[r2SCAN] Sn at the (112̄3)[11̄00] symmetric tilt boundary in hexagonal close-packed Ru, substitutional at Ru site, 1.21 solute atoms/nm²: shortest Sn–Ru interatomic distance = 2.71 angstrom, Bader-analysis charge state of the tin solute (negative = electrons gained) = 0.60 e, grain boundary expansion relative to the clean boundary, measured along the boundary normal = 0.04 angstrom